Relaxed structures from a DFT study of CH4 adsorbed on fluorinated monoclinic ZrO2(001), with 7.5 bridging F per nm²

They can include metastable forms and reference structures, such as a clean host or a free molecule. Learned potentials proposed many of the starting structures, and made any amorphous part.

A slab (CF16H4O56Zr32), relaxed in r2SCAN+rVV10 with the first 28 atoms held:
109
Lattice="10.2553 0 0 0 10.4642 0 0 0 27" pbc="T T F"
F 4.083 1.177 5
F 9.21 1.177 5.001
F 4.082 6.41 5.001
F 9.21 6.41 5
O 4.286 3.775 5.25
O 9.414 3.775 5.249
O 4.287 9.007 5.25
O 9.413 9.007 5.25
F 1.43 0.992 5.605
F 6.557 0.99 5.606
F 1.429 6.222 5.605
F 6.558 6.223 5.606
Zr 3.063 4.962 6.159
Zr 8.192 4.962 6.159
Zr 3.063 10.194 6.159
Zr 8.191 10.194 6.16
Zr 0.015 2.413 6.381
Zr 5.142 2.413 6.381
Zr 0.015 7.645 6.381
Zr 5.143 7.645 6.382
O 1.687 3.578 6.772
O 6.816 3.578 6.772
O 1.687 8.81 6.772
O 6.815 8.811 6.773
O 3.662 1.249 7.48
O 8.789 1.249 7.48
O 3.662 6.481 7.479
O 8.79 6.48 7.48
O 4.071 3.919 7.796
O 9.199 3.919 7.795
O 4.07 9.152 7.799
O 9.2 9.151 7.796
O 0.893 1.598 8.277
O 6.019 1.599 8.279
O 0.892 6.831 8.277
O 6.021 6.83 8.278
Zr 2.493 2.801 8.704
Zr 7.62 2.8 8.702
Zr 2.491 8.034 8.706
Zr 7.621 8.033 8.704
Zr 4.765 0.229 9.135
Zr 9.897 0.228 9.135
Zr 4.765 5.461 9.133
Zr 9.893 5.461 9.133
O 1.286 4.243 9.495
O 6.411 4.24 9.498
O 1.289 9.474 9.502
O 6.415 9.476 9.494
O 3.197 1.333 10.089
O 8.327 1.334 10.087
O 3.198 6.567 10.087
O 8.325 6.566 10.087
O 3.653 3.882 10.39
O 8.778 3.886 10.388
O 3.654 9.117 10.399
O 8.784 9.116 10.39
O 0.436 0.972 10.988
O 5.562 0.971 10.99
O 0.437 6.208 10.983
O 5.56 6.203 10.986
Zr 2.09 4.991 11.341
Zr 7.213 4.988 11.344
Zr 7.216 10.218 11.342
Zr 2.095 10.226 11.356
Zr 4.354 2.42 11.779
Zr 9.477 2.42 11.77
Zr 4.356 7.655 11.777
Zr 9.488 7.656 11.774
O 0.836 3.611 12.18
O 5.968 3.607 12.194
O 0.851 8.837 12.191
O 5.981 8.824 12.176
O 2.774 1.308 12.697
O 7.887 1.299 12.691
O 2.77 6.54 12.693
O 7.903 6.531 12.69
O 3.197 3.979 12.984
O 8.327 3.971 12.989
O 3.209 9.22 13.011
O 8.334 9.203 12.988
O 0.001 1.672 13.703
O 5.131 1.672 13.733
O 0.018 6.898 13.72
O 5.149 6.885 13.716
Zr 1.692 2.805 14.076
Zr 6.835 2.798 14.09
Zr 1.712 8.03 14.091
Zr 6.838 8.026 14.081
Zr 8.908 0.267 14.323
Zr 3.778 5.495 14.327
Zr 8.905 5.501 14.327
Zr 3.767 0.282 14.375
F 0.31 4.26 14.845
F 0.31 9.488 14.84
F 5.434 9.459 14.805
F 5.436 4.249 14.851
O 2.458 1.424 15.234
O 7.697 1.456 15.248
O 2.55 6.669 15.248
O 7.685 6.683 15.248
F 2.791 4.014 15.469
F 7.901 4.04 15.472
F 2.772 9.252 15.495
F 7.892 9.277 15.471
H 4.696 1.692 16.494
H 6.007 0.568 16.972
H 4.303 0.025 17.075
C 4.983 0.875 17.163
H 4.882 1.263 18.175

A slab (CF16H4O56Zr32), relaxed in r2SCAN+rVV10 with the first 28 atoms held:
109
Lattice="10.2553 0 0 0 10.4642 0 0 0 27" pbc="T T F"
F 4.083 1.177 5
F 9.21 1.177 5.001
F 4.082 6.41 5.001
F 9.21 6.41 5
O 4.286 3.775 5.25
O 9.414 3.775 5.249
O 4.287 9.007 5.25
O 9.413 9.007 5.25
F 1.43 0.992 5.605
F 6.557 0.99 5.606
F 1.429 6.222 5.605
F 6.558 6.223 5.606
Zr 3.063 4.962 6.159
Zr 8.192 4.962 6.159
Zr 3.063 10.194 6.159
Zr 8.191 10.194 6.16
Zr 0.015 2.413 6.381
Zr 5.142 2.413 6.381
Zr 0.015 7.645 6.381
Zr 5.143 7.645 6.382
O 1.687 3.578 6.772
O 6.816 3.578 6.772
O 1.687 8.81 6.772
O 6.815 8.811 6.773
O 3.662 1.249 7.48
O 8.789 1.249 7.48
O 3.662 6.481 7.479
O 8.79 6.48 7.48
O 4.071 3.919 7.796
O 9.2 3.919 7.796
O 4.07 9.152 7.799
O 9.2 9.151 7.797
O 0.893 1.598 8.277
O 6.019 1.599 8.278
O 0.892 6.831 8.277
O 6.021 6.83 8.277
Zr 2.493 2.801 8.704
Zr 7.62 2.8 8.702
Zr 2.491 8.034 8.706
Zr 7.621 8.033 8.704
Zr 4.765 0.229 9.135
Zr 9.897 0.228 9.135
Zr 4.765 5.461 9.133
Zr 9.893 5.461 9.133
O 1.286 4.243 9.495
O 6.411 4.239 9.499
O 1.288 9.474 9.502
O 6.415 9.476 9.494
O 3.197 1.334 10.089
O 8.327 1.334 10.087
O 3.197 6.566 10.087
O 8.325 6.566 10.087
O 3.653 3.882 10.39
O 8.778 3.886 10.388
O 3.654 9.117 10.398
O 8.784 9.116 10.39
O 0.436 0.972 10.988
O 5.562 0.971 10.989
O 0.437 6.209 10.983
O 5.561 6.204 10.985
Zr 2.09 4.991 11.342
Zr 7.214 4.988 11.344
Zr 7.216 10.219 11.342
Zr 2.095 10.226 11.355
Zr 4.354 2.42 11.778
Zr 9.477 2.421 11.771
Zr 4.356 7.655 11.777
Zr 9.488 7.656 11.774
O 0.835 3.612 12.18
O 5.967 3.608 12.194
O 0.85 8.838 12.192
O 5.98 8.825 12.177
O 2.774 1.308 12.697
O 7.887 1.3 12.691
O 2.769 6.54 12.693
O 7.903 6.532 12.69
O 3.196 3.979 12.985
O 8.327 3.972 12.989
O 3.208 9.22 13.011
O 8.334 9.204 12.987
O 0 1.673 13.706
O 5.133 1.671 13.733
O 0.018 6.9 13.721
O 5.149 6.883 13.713
Zr 1.692 2.806 14.076
Zr 6.832 2.802 14.09
Zr 1.712 8.033 14.092
Zr 6.838 8.024 14.08
Zr 8.905 0.268 14.324
Zr 3.777 5.497 14.328
Zr 8.906 5.501 14.327
Zr 3.768 0.282 14.373
F 0.311 4.261 14.846
F 5.429 9.449 14.808
F 0.308 9.489 14.841
F 5.436 4.253 14.852
O 2.462 1.425 15.233
O 7.687 1.453 15.247
O 2.55 6.672 15.248
O 7.684 6.681 15.248
F 2.79 4.016 15.47
F 7.903 4.038 15.473
F 2.772 9.257 15.496
F 7.89 9.275 15.469
H 5.623 0.812 16.434
H 4.453 2.056 17.008
H 4.059 0.331 17.209
C 4.866 1.064 17.181
H 5.374 1.041 18.143

A slab (CF16H4O56Zr32), relaxed in r2SCAN+rVV10 with the first 28 atoms held:
109
Lattice="10.2553 0 0 0 10.4642 0 0 0 27" pbc="T T F"
F 4.083 1.177 5
F 9.21 1.177 5.001
F 4.082 6.41 5.001
F 9.21 6.41 5
O 4.286 3.775 5.25
O 9.414 3.775 5.249
O 4.287 9.007 5.25
O 9.413 9.007 5.25
F 1.43 0.992 5.605
F 6.557 0.99 5.606
F 1.429 6.222 5.605
F 6.558 6.223 5.606
Zr 3.063 4.962 6.159
Zr 8.192 4.962 6.159
Zr 3.063 10.194 6.159
Zr 8.191 10.194 6.16
Zr 0.015 2.413 6.381
Zr 5.142 2.413 6.381
Zr 0.015 7.645 6.381
Zr 5.143 7.645 6.382
O 1.687 3.578 6.772
O 6.816 3.578 6.772
O 1.687 8.81 6.772
O 6.815 8.811 6.773
O 3.662 1.249 7.48
O 8.789 1.249 7.48
O 3.662 6.481 7.479
O 8.79 6.48 7.48
O 4.071 3.919 7.796
O 9.199 3.919 7.796
O 4.07 9.152 7.799
O 9.2 9.151 7.796
O 0.893 1.598 8.277
O 6.019 1.599 8.279
O 0.892 6.831 8.277
O 6.021 6.83 8.278
Zr 2.493 2.801 8.704
Zr 7.62 2.8 8.702
Zr 2.491 8.034 8.706
Zr 7.621 8.033 8.704
Zr 4.765 0.23 9.135
Zr 9.897 0.228 9.135
Zr 4.765 5.461 9.133
Zr 9.893 5.462 9.133
O 1.286 4.243 9.495
O 6.411 4.24 9.498
O 1.289 9.475 9.502
O 6.415 9.476 9.494
O 3.197 1.334 10.089
O 8.327 1.334 10.087
O 3.198 6.567 10.087
O 8.325 6.566 10.087
O 3.653 3.882 10.39
O 8.778 3.886 10.388
O 3.654 9.117 10.399
O 8.784 9.116 10.39
O 0.437 0.972 10.988
O 5.562 0.971 10.989
O 0.437 6.209 10.983
O 5.56 6.204 10.986
Zr 2.09 4.991 11.341
Zr 7.213 4.988 11.344
Zr 7.216 10.218 11.342
Zr 2.095 10.226 11.356
Zr 4.354 2.42 11.779
Zr 9.477 2.421 11.77
Zr 4.356 7.655 11.777
Zr 9.488 7.656 11.774
O 0.836 3.612 12.179
O 5.968 3.607 12.194
O 0.85 8.837 12.191
O 5.981 8.825 12.177
O 2.774 1.309 12.697
O 7.887 1.299 12.691
O 2.77 6.54 12.693
O 7.902 6.532 12.69
O 3.197 3.979 12.984
O 8.327 3.971 12.989
O 3.209 9.22 13.011
O 8.334 9.203 12.988
O 0.001 1.672 13.702
O 5.132 1.672 13.733
O 0.018 6.899 13.72
O 5.149 6.885 13.716
Zr 1.692 2.806 14.076
Zr 6.835 2.799 14.09
Zr 1.712 8.031 14.091
Zr 6.837 8.027 14.081
Zr 8.908 0.267 14.323
Zr 3.778 5.496 14.327
Zr 8.905 5.502 14.327
Zr 3.767 0.283 14.375
F 0.31 4.261 14.845
F 0.31 9.488 14.84
F 5.434 9.459 14.806
F 5.435 4.249 14.852
O 2.458 1.424 15.234
O 7.697 1.456 15.248
O 2.549 6.67 15.248
O 7.685 6.684 15.248
F 2.791 4.014 15.468
F 7.9 4.041 15.473
F 2.772 9.253 15.495
F 7.892 9.278 15.471
H 4.695 1.698 16.492
H 6.007 0.572 16.965
H 4.303 0.032 17.075
C 4.985 0.881 17.16
H 4.888 1.269 18.172
